Computed values

At the r2SCAN level, CrFe5Ir6 (Immm) shows a slope of ln(magnetic moment) vs. ln(volume) of 0.77 and a B of 247 GPa.
At the r2SCAN shifted to the HSE06 gap level, Tl2U3TiO12 (R-3m) shows a refractive index at 589 nm (E ⊥ c) of 2.17 and a RI at 589 nm (along c) of 2.20.
At the r2SCAN+rVV10 level, BaSr2In2Sb4 (C2/m) shows an unscreened plasma frequency of 1.04 eV, an RMS Fermi velocity of 3.99 ×10⁵ m/s, a ρλ of 194 ×10⁻¹⁶ Ω m², a smallest principal plasma frequency of 0.60 eV, a maximum plasma energy ħω_p of 1.22 eV and a best-axis ρλ of 133 ×10⁻¹⁶ Ω m².
At the r2SCAN level, Sr2Rh4GaSn3 (P-4m2) shows a reflectivity at 450 nm of 52 %, a reflectivity at 550 nm of 55 %, a reflectivity at 633 nm of 58 % and a reflectivity at 650 nm of 59 %.
At the r2SCAN+rVV10 level, orthorhombic Ge4Te2SeS (Fmm2, #42) shows a mean atoms-in-molecules (AIM) charge on Ge of 0.57 e, a mean atoms-in-molecules (AIM) charge on Te of -0.38 e, a mean atoms-in-molecules (AIM) charge on Se of -0.69 e and a mean atoms-in-molecules (AIM) charge on S of -0.85 e.
According to r2SCAN, Pr6Fe13Cd (I4/mcm) has a cell volume per atom of 19.7 A^3/atom.
According to r2SCAN, tetragonal LiCa2FeN2 (P4_2/mnm, #136) has a minimum iron–nitrogen bond distance d_min of 1.82 Å, a minimum lithium–nitrogen bond distance d_min of 1.94 Å and a minimum calcium–nitrogen bond distance d_min of 2.51 Å.
At the r2SCAN level, monoclinic V3Ni6Ga (P2_1/m, #11) shows an occupation n_3d per V atom of 4.0, a centre of gravity of the occupied V 3d states with respect to the Fermi energy of -2.14 eV, an occupation n_3d per Ni atom of 8.8, a centre of gravity of the occupied Ni 3d states with respect to the Fermi energy of -2.31 eV, an occupation n_4s per Ga atom of 1.2 and a centre of gravity of the occupied Ga 4s states with respect to the Fermi energy of -7.54 eV.
At the r2SCAN level, VPd4Zn (P4/mmm) shows a compression modulus of 167 GPa.
At the r2SCAN level, Pd8Pt2Te (C2/m) shows a volume-normalised absorption cross-section of a small spherical particle in water over 400–700 nm of 15 μm²/μm³ and a volume-normalised absorption cross-section of a small spherical particle in water over 700–1350 nm of 3.2 μm²/μm³.
At the r2SCAN level, hexagonal ScVN2 (P6_3/mmc, #194) shows a ΔEf of -1.70 eV per atom.
At the r2SCAN level, triclinic NbPd7Pt4 (P-1, #2) shows a N(EF) of 0.96 per eV per atom.